Relaxed structures from a DFT study of interstitial H in amorphous InGaZnO4 (cooled at 270 K/ps)

They can include metastable forms and reference structures, such as a clean host or a free molecule. Learned potentials proposed many of the starting structures, and made any amorphous part.

A periodic cell (Ga24HIn24O96Zn24, charge +1), relaxed in r2SCAN:
169
Lattice="12.9558 0 0 0 12.9558 0 0 0 12.9558" pbc="T T T"
O 4.55 4.439 0.129
O 9.427 6.776 0.343
Ga 10.122 5.108 0.39
Zn 4.602 11.907 0.355
O 10.468 1.708 0.626
Zn 4.46 2.094 0.671
Zn 7.25 3.616 0.693
Ga 1.981 10.752 0.834
H 9.355 2.992 0.938
Ga 5.203 6.035 0.958
O 6.034 10.601 0.954
O 7.925 12.842 1.096
Zn 12.47 0.022 1.298
O 2.612 1.443 1.282
O 11.656 4.588 1.302
O 3.647 6.986 1.337
O 9.105 3.847 1.359
In 0.454 5.8 1.43
O 9.75 9.71 1.392
O 1.766 4.197 1.459
O 12.228 7.715 1.478
O 4.949 0.271 1.7
O 0.505 11.335 1.657
O 6.105 2.586 1.836
Zn 9.892 7.826 1.834
Ga 11.247 2.852 1.923
O 12.757 1.806 1.969
In 11.769 10.194 1.966
O 3.293 10.304 2.019
Zn 9.078 11.484 2.038
Ga 6.638 0.778 2.184
Ga 1.449 2.554 2.185
O 10.887 12.172 2.339
O 6.155 5.39 2.401
Zn 3.737 8.384 2.638
Ga 6.092 10.287 2.815
O 5.675 8.533 2.929
Zn 3.418 0.606 2.982
Ga 5.695 3.777 3.269
O 7.796 10.798 3.298
O 1.002 6.272 3.394
O 10.525 2.454 3.545
O 10.265 7.066 3.488
Zn 10.776 0.544 3.7
O 3.941 3.973 3.676
Zn 6.176 6.871 3.753
In 12.308 7.443 3.815
O 12.369 9.511 3.814
Ga 3.201 10.813 3.848
O 7.244 0.626 3.893
Zn 2.753 5.553 3.902
O 5.004 11.33 3.926
O 1.664 2.178 3.97
O 2.25 12.333 4.069
O 4.478 1.519 4.377
O 7.101 3.451 4.445
O 3.001 9.078 4.398
O 4.389 6.581 4.688
Ga 7.987 1.874 5.048
Ga 3.146 2.773 4.981
O 7.549 6.642 5.018
Ga 8.362 11.225 4.96
O 9.483 12.743 5.09
Zn 11.223 3.023 5.232
In 9.345 7.67 5.268
In 5.518 12.909 5.282
In 1.132 0.557 5.4
O 11.988 0.888 5.422
O 9.378 9.784 5.493
Ga 4.026 8.181 5.633
O 2.424 4.507 5.654
In 8.161 4.744 5.669
Zn 12.324 9.663 5.69
O 11.544 7.725 5.862
O 9.346 2.797 5.996
O 12.192 4.309 6.224
O 7.072 11.575 6.23
O 2.497 1.715 6.435
Zn 4.049 5.534 6.406
O 9.783 5.827 6.419
O 5.373 9.216 6.353
Ga 10.805 12.793 6.399
O 6.859 1.374 6.496
Ga 1.006 4.541 6.835
O 11.423 11.127 6.813
O 4.267 12.308 6.842
Ga 11.581 6.105 6.887
O 3.175 7.207 6.941
O 0.834 9.532 6.938
O 0.397 6.223 7.427
O 8.462 8.142 7.451
Ga 6.635 8.425 7.49
O 0.93 12.601 7.508
O 4.847 4.341 7.638
O 7.431 4.569 7.582
In 9.777 9.845 7.555
O 9.8 0.525 7.845
In 7.728 12.753 7.768
Zn 10.278 2.473 7.916
In 1.546 7.91 7.922
In 4.734 10.656 7.939
In 6.232 2.675 8.018
In 2.992 0.529 8.11
O 5.641 7.021 8.078
Zn 8.826 6.166 8.199
O 1.738 3.727 8.282
In 0.004 10.713 8.394
O 12.116 2.146 8.656
O 10.728 6.401 8.813
O 11.342 9.294 8.774
O 3.317 9.379 8.81
Ga 0.035 0.582 8.859
O 4.354 1.972 8.932
Ga 6.264 5.42 8.85
O 6.353 9.658 8.887
O 8.794 11.159 8.926
O 9.666 3.793 9.12
In 3.554 3.975 9.248
O 7.009 0.935 9.291
In 4.213 7.623 9.587
O 3.967 12.052 9.559
O 11.904 12.219 9.639
O 1.589 1.025 9.818
O 7.709 6.277 9.773
O 2.101 7.139 9.778
O 6.464 3.638 9.898
Ga 10.95 7.933 9.891
In 0.699 3.073 9.968
Ga 10.875 4.895 9.957
In 9.896 12.673 9.951
O 4.739 5.63 10.107
Zn 7.861 9.741 10.057
O 12.643 4.839 10.165
O 0.958 10.498 10.226
In 5.212 0.69 10.461
Ga 0.971 6.049 10.718
In 2.966 10.469 10.677
In 8.403 3.345 10.786
O 9.397 8.412 10.794
O 2.248 4.448 10.855
O 12.364 7.354 10.874
O 10.053 1.493 10.998
Zn 12.649 11.354 11.401
Zn 5.582 4.5 11.463
O 4.204 8.807 11.468
O 10.044 4.658 11.574
In 8 6.782 11.75
O 3.928 1.709 11.814
O 5.858 12.26 11.823
O 9.067 12.08 11.891
Zn 11.768 1.694 12.011
O 0.512 2.56 11.978
O 7.596 9.805 11.97
In 1.93 0.927 12.096
O 7.372 4.791 12.175
O 7.697 2.096 12.33
Zn 9.684 9.698 12.343
O 12.898 0.022 12.351
In 12.865 8.378 12.533
O 11.639 10.079 12.484
O 2.82 11.824 12.47
Ga 9.052 0.902 12.635
O 1.335 6.479 12.552
Ga 7.315 11.552 12.618
Zn 2.62 4.342 12.707
Zn 2.967 7.776 12.67
Zn 5.826 9.041 12.692
O 1.739 9.287 12.718
O 6.207 7.181 12.833

A periodic cell (Ga24HIn24O96Zn24, charge +1), relaxed in HSE06:
169
Lattice="12.9558 0 0 0 12.9558 0 0 0 12.9558" pbc="T T T"
O 4.535 4.471 0.129
Ga 10.112 5.108 0.398
O 9.398 6.766 0.366
Zn 4.609 11.922 0.351
O 10.478 1.722 0.603
Zn 4.458 2.066 0.672
Zn 7.267 3.592 0.682
Ga 1.984 10.735 0.839
H 9.376 2.986 0.935
Ga 5.209 6.057 0.946
O 6.036 10.612 0.953
O 7.924 12.864 1.083
Zn 12.502 0.01 1.299
O 2.618 1.432 1.278
O 9.108 3.835 1.35
O 11.65 4.578 1.287
O 3.667 7.015 1.334
In 0.44 5.782 1.426
O 9.765 9.723 1.4
O 1.75 4.191 1.455
O 12.222 7.672 1.472
O 4.96 0.275 1.709
O 0.507 11.311 1.66
O 6.103 2.594 1.833
Zn 9.862 7.837 1.838
O 12.773 1.803 1.944
Ga 11.266 2.84 1.905
In 11.761 10.213 1.982
O 3.288 10.305 2.034
Zn 9.081 11.511 2.032
Ga 6.645 0.788 2.188
Ga 1.46 2.544 2.172
O 10.899 12.181 2.327
O 6.137 5.415 2.399
Zn 3.76 8.399 2.649
Ga 6.099 10.305 2.813
Zn 3.415 0.6 2.993
O 5.692 8.554 2.952
Ga 5.684 3.806 3.249
O 7.802 10.818 3.296
O 0.975 6.26 3.385
O 10.557 2.45 3.525
O 10.254 7.08 3.488
Zn 10.78 0.541 3.709
O 3.938 3.965 3.687
Zn 6.177 6.881 3.763
In 12.291 7.436 3.79
O 12.353 9.493 3.807
O 7.256 0.662 3.894
Zn 2.733 5.54 3.897
Ga 3.211 10.811 3.858
O 5.009 11.339 3.929
O 1.675 2.152 3.952
O 2.248 12.318 4.084
O 4.472 1.499 4.395
O 3.017 9.084 4.42
O 7.064 3.503 4.455
O 4.377 6.585 4.69
Ga 7.928 1.933 5.048
Ga 3.14 2.755 4.973
O 7.559 6.647 5.023
Ga 8.374 11.209 4.962
O 9.529 12.679 5.073
Zn 11.186 3.037 5.223
In 9.35 7.661 5.27
In 5.524 12.906 5.289
In 1.136 0.544 5.399
O 12.005 0.858 5.425
O 9.351 9.755 5.522
O 2.404 4.49 5.646
Ga 4.033 8.177 5.647
In 8.142 4.762 5.697
Zn 12.329 9.635 5.691
O 11.549 7.701 5.84
O 9.315 2.817 5.969
O 12.175 4.306 6.221
O 7.091 11.61 6.218
O 2.483 1.706 6.43
Zn 4.021 5.514 6.385
O 9.772 5.839 6.432
O 5.371 9.211 6.373
Ga 10.822 12.762 6.391
O 6.841 1.397 6.499
Ga 0.987 4.525 6.827
O 11.429 11.099 6.82
Ga 11.574 6.098 6.879
O 4.281 12.311 6.851
O 3.198 7.202 6.963
O 0.824 9.499 6.96
O 0.389 6.207 7.414
O 8.458 8.151 7.491
Ga 6.637 8.46 7.521
O 0.941 12.58 7.506
O 4.839 4.356 7.64
O 7.413 4.57 7.595
In 9.784 9.835 7.568
O 9.813 0.516 7.827
In 7.74 12.774 7.755
In 1.542 7.873 7.904
In 4.725 10.661 7.941
Zn 10.299 2.446 7.967
In 6.208 2.679 8.025
In 2.996 0.53 8.098
Zn 8.823 6.201 8.215
O 5.671 7.067 8.162
O 1.728 3.733 8.277
In 0.011 10.693 8.398
O 12.145 2.125 8.654
O 10.733 6.4 8.825
O 11.336 9.289 8.791
O 3.335 9.38 8.816
Ga 0.06 0.563 8.856
O 4.334 1.983 8.928
Ga 6.254 5.424 8.859
O 6.38 9.742 8.862
O 8.819 11.178 8.912
O 9.676 3.775 9.146
In 3.54 3.979 9.231
O 6.962 0.925 9.255
In 4.18 7.616 9.595
O 3.958 12.055 9.553
O 11.927 12.203 9.629
O 1.605 1.023 9.803
O 7.733 6.202 9.808
O 2.075 7.139 9.767
O 6.434 3.639 9.897
Ga 10.945 7.93 9.909
In 9.93 12.652 9.94
In 0.704 3.069 9.958
Ga 10.872 4.901 9.968
O 4.712 5.629 10.094
Zn 7.863 9.793 10.062
O 12.635 4.822 10.187
O 0.978 10.498 10.216
In 5.197 0.678 10.44
Ga 0.962 6.041 10.722
In 2.974 10.474 10.662
In 8.365 3.436 10.776
O 2.245 4.446 10.839
O 9.39 8.406 10.808
O 12.351 7.345 10.898
O 10.115 1.448 10.977
Zn 12.669 11.332 11.404
Zn 5.555 4.524 11.462
O 4.185 8.814 11.464
O 10.013 4.709 11.572
O 3.936 1.675 11.814
In 8.002 6.777 11.761
O 5.86 12.284 11.82
O 9.062 12.094 11.877
Zn 11.802 1.659 12.008
O 0.541 2.533 11.951
O 7.599 9.84 11.968
In 1.947 0.916 12.079
O 7.336 4.804 12.192
O 7.747 2.125 12.286
Zn 9.682 9.705 12.348
O 12.942 -0.001 12.353
O 11.641 10.067 12.481
O 2.826 11.796 12.471
Ga 9.083 0.921 12.584
O 1.338 6.451 12.555
In 12.845 8.363 12.554
Ga 7.315 11.584 12.616
Zn 2.612 4.376 12.702
Zn 2.95 7.783 12.678
Zn 5.83 9.06 12.674
O 1.706 9.267 12.748
O 6.215 7.202 12.821
